| compound | symmetry | method | result |
|---|---|---|---|
| HfWVC3 (hafnium tungsten vanadium carbide) | P3m1 | PBE | elastic constant C33 471.6 GPa; elastic constant C44 215.1 GPa |
| YScInN3 (yttrium scandium indium nitride) | P3m1 | r2SCAN | elastic constant C33 358.9 GPa; elastic constant C44 93.37 GPa |
| SnSi5Ge6 | P3m1 | GFN1-xTB (tight binding) | elastic constant C33 136.1 GPa; elastic constant C44 30.06 GPa; Poisson's ratio (Hill average) 0.296; Vickers hardness (empirical estimate) 5.122 GPa |
| Hf3Nb2C5 (hafnium niobium carbide) | R-3m | PBEsol | elastic constant C33 516.9 GPa; elastic constant C44 226.1 GPa; Poisson's ratio (Hill average) 0.203 |
| Rb5Ca2As3 (rubidium calcium arsenide) | I4/mmm | r2SCAN | elastic constant C33 36.04 GPa; elastic constant C44 10.58 GPa; Poisson's ratio (Hill average) 0.245; longitudinal speed of sound in a polycrystal 3.372 km/s; transverse speed of sound in a polycrystal 1.958 km/s; elastic Debye temperature 195.6 K |
| intermetallic LaAl2Pb2 | P-3m1 | PBE | elastic constant C33 63.50 GPa; elastic constant C44 29.07 GPa |
| Sn2GeSi | P3m1 | PBE | elastic constant C33 102.0 GPa; elastic constant C44 22.48 GPa |
| Pt2SSeTe2 | P3m1 | PBEsol | elastic constant C33 69.45 GPa; elastic constant C44 43.18 GPa |
| Ge4Se3S | R3m | rVV10 | elastic constant C33 37.93 GPa; elastic constant C44 27.18 GPa; highest zone-centre vibration of the computed cell 208.6 cm⁻¹; energy of mixing from GeS and GeSe in the R3m structure 4.380 meV/atom; Poisson's ratio (Hill average) 0.259 |
| Th2Ag | I4/mcm | PBEsol | elastic constant C33 117.1 GPa; elastic constant C44 35.56 GPa; Poisson's ratio (Hill average) 0.341; longitudinal speed of sound in a polycrystal 3.207 km/s; transverse speed of sound in a polycrystal 1.577 km/s; elastic Debye temperature 176.2 K |
| Ge4Te3Se | R3m | PBEsol | elastic constant C33 49.93 GPa; elastic constant C44 38.16 GPa; highest zone-centre vibration of the computed cell 155.2 cm⁻¹; Poisson's ratio (Hill average) 0.220; longitudinal speed of sound in a polycrystal 3.696 km/s; transverse speed of sound in a polycrystal 2.213 km/s |
| SnGe7Si4 | P3m1 | LDA | elastic constant C33 167.4 GPa; elastic constant C44 38.45 GPa; Poisson's ratio (Hill average) 0.239; Vickers hardness (empirical estimate) 6.980 GPa |
| Be5Hf | P6/mmm | PBE | elastic constant C33 284.4 GPa; elastic constant C44 163.2 GPa; Poisson's ratio (Hill average) 0.144; longitudinal speed of sound in a polycrystal 6.942 km/s; transverse speed of sound in a polycrystal 4.475 km/s; elastic Debye temperature 675.3 K |
| HfTaNbC3 (hafnium tantalum niobium carbide) | I4mm | PBEsol | elastic constant C33 679.1 GPa; elastic constant C44 185.0 GPa; Poisson's ratio (Hill average) 0.211; longitudinal speed of sound in a polycrystal 7.064 km/s; transverse speed of sound in a polycrystal 4.277 km/s; elastic Debye temperature 626.3 K |
| intermetallic NbRu3Al2 | P-3m1 | PBE | elastic constant C33 357.3 GPa; elastic constant C44 104.3 GPa |
| intermetallic Be10HfZr | P6/mmm | PBE | elastic constant C33 276.8 GPa; elastic constant C44 161.8 GPa; highest zone-centre vibration of the computed cell 715.5 cm⁻¹; energy of mixing from Be5Zr and Be5Hf in the P6/mmm structure -0.236 meV/atom; Poisson's ratio (Hill average) 0.150; longitudinal speed of sound in a polycrystal 7.682 km/s |
| HfTiN2 (hafnium titanium nitride) | P-6m2 | LDA | elastic constant C33 638.0 GPa; elastic constant C44 119.1 GPa |
| BiSnSbTe4 | R3m | LDA | elastic constant C33 55.75 GPa; elastic constant C44 39.26 GPa; Poisson's ratio (Hill average) 0.235 |
| LaB2C2 | P4/mbm | PBEsol | elastic constant C33 225.1 GPa; elastic constant C44 94.57 GPa; Poisson's ratio (Hill average) 0.215; longitudinal speed of sound in a polycrystal 7.873 km/s; transverse speed of sound in a polycrystal 4.743 km/s; elastic Debye temperature 695.2 K |
| Y2ScInN4 | I-4m2 | r2SCAN | elastic constant C33 324.6 GPa; elastic constant C44 105.3 GPa |
| NbNiSi | P42/mmc | PBE | elastic constant C33 218.4 GPa; elastic constant C44 24.71 GPa; Poisson's ratio (Hill average) 0.387; longitudinal speed of sound in a polycrystal 5.767 km/s; transverse speed of sound in a polycrystal 2.480 km/s; elastic Debye temperature 333.4 K |
| Zr2HfCN2 | P-3m1 | PBEsol | elastic constant C33 446.4 GPa; elastic constant C44 197.1 GPa; Poisson's ratio (Hill average) 0.225; longitudinal speed of sound in a polycrystal 7.288 km/s; transverse speed of sound in a polycrystal 4.340 km/s; elastic Debye temperature 624.9 K |
| BiSbBr6 | R3 | optB88-vdW | elastic constant C33 20.08 GPa; elastic constant C44 6.38 GPa |
| Mg3ZnI8 (magnesium zinc iodide) | P-3m1 | rev-vdW-DF2 | elastic constant C33 22.99 GPa; elastic constant C44 5.65 GPa; highest zone-centre vibration of the computed cell 255.9 cm⁻¹; energy of mixing from MgI2 and ZnI2 in the P-3m1 structure 3.459 meV/atom; Poisson's ratio (Hill average) 0.266 |